Computed values

[PBEsol (partly with r2SCAN force constants) + T-matrix and Boltzmann transport] cubic diamond (carbon), substitutional vanadium impurity, off-centre V configuration, q = +1, n_def = 1 × 10^20 cm^-3, phonon–electron scattering omitted (remark: the same calculation in r2SCAN missed its lab check on dopants that give free carriers; from a small supercell, whose images affect the defect strongly): phonon thermal conductivity kph at 300 K for a Casimir length of 20 nm = 60.2 W/m-K, phonon thermal conductivity kph at 300 K for a Casimir length of 100 nm = 148 W/m-K, phonon thermal conductivity kph at 300 K for a Casimir length of 1000 nm = 274 W/m-K